{"formula": "gas-phase ligand-exchange reaction WO2Cl2 + Ga(CH3)3 → WO2(CH3)Cl + Ga(CH3)2Cl", "xc": "ωB97X-D3(BJ)", "d(W–C) of the new bond in the first product [angstrom]": 2.10, "Mayer bond index for the W-C bond formed in the first product": 1.06, "first product's Hirshfeld charge on tungsten [e]": 0.79, "newly formed Ga–Cl bond distance in product 2 [angstrom]": 2.17, "Ga-Cl Mayer BO (bond formed, product 2)": 1.04, "q(Ga) (Hirshfeld, second product) [e]": 0.53}